Computed values

crystal & symmetry & system & method & result \\
\hline
CuReO4 & Cmcm & (001) surface & r2SCAN+U+rVV10 & surface energy γ 0.4 J/m2 \\
CsY3F10 & Fm-3m & - & DFT (r2SCAN) & self-trapping energy of the hole polaron 1.88 eV; self-trapped hole (STH) level above E$_{v}$ 4.57 eV \\
Sc7Co12Ni5 & P-43m & neutral Ni vacancy, Ni-rich & DFT (r2SCAN) & defect formation enthalpy ΔH$_{f}$ 1.6 eV \\
WSi2P4 & P63/mmc & (0001) surface & DFT (r2SCAN) & surface energy γ 0.0 J/m2 \\